First-principles data

## rhombohedral Ni3S8 (space group R-3, no. 148)
r2SCAN meta-GGA results
N(EF): 0.32 per eV per atom

## tetragonal Sc5GaGe2 (space group I4/mcm, no. 140)
r2SCAN meta-GGA results
N(EF): 0.48 per eV per atom

## monoclinic MgZn2Ti3O8 (space group C2/m, no. 12)
r²SCAN+U results
bulk-to-shear modulus ratio: 2.36
longitudinal sound velocity vL: 7.62 km/s
shear wave velocity: 3.96 km/s
mean acoustic wave velocity: 4.44 km/s
Debye temperature (ΘD): 596 K
minimum lattice contribution to the thermal conductivity: 1.8 W m⁻¹ K⁻¹

## TiAl12 (space group Im-3)
r2SCAN meta-GGA results
400–700 nm absorption cross section per volume of a sphere in water in the small-particle limit: 6.9 μm²/μm³
700–1350 nm absorption cross section per volume of a sphere in water in the small-particle limit: 1.9 μm²/μm³

## tetragonal Rb4Cd3F10 (space group I4/mmm, no. 139)
r2SCAN meta-GGA results
r2SCAN band gap before spin-orbit correction: 4.17 eV

## monoclinic Li4CoTiO6 (space group C2, no. 5)
r²SCAN+U results
avg. Bader charge (Li): 0.90 e
avg. Bader charge (Co): 1.66 e
avg. Bader charge (Ti): 2.36 e
avg. Bader charge (O): -1.27 e

## cubic NiPd2Cu (space group Fm-3m, no. 225)
r2SCAN meta-GGA results
average QTAIM atomic volume of Ni: 10.8 Å3
average QTAIM atomic volume of Pd: 15.4 Å3
average QTAIM atomic volume of Cu: 10.8 Å3

## triclinic C12H10N4O3 (space group P-1, no. 2)
r²SCAN+rVV10 results
avg. Bader charge (C): 0.35 e
avg. Bader charge (H): 0.17 e
avg. Bader charge (O): -0.76 e
avg. Bader charge (N): -0.92 e